DFT results

According to r²SCAN ΔSCF on r²SCAN+rVV10 geometries, a C atom (in C2H6Al; bonded to 3 H and Al; one of 2 alike) of reacted AlMe3 (split into C2H6Al (on O) and CH3 (on Si)) on am-SiO2 with a surface OH concentration of 4.1 per nm² (adsorbed at an areal density of 0.69/nm²) (remark: not checked against measurements; one small patch, and a learned potential made the glass; the surface is metastable, as it has a lower form; other products may be lower) has a core-level C 1s binding-energy shift (relative to C bonded to 3 H and Al in gaseous AlMe3) of -0.62 eV, an initial-state part of the C 1s shift (relative to C bonded to 3 H and Al in gaseous AlMe3) of 0.17 eV and a final-state (screening) part of the C 1s shift (relative to C bonded to 3 H and Al in gaseous AlMe3) of -0.79 eV.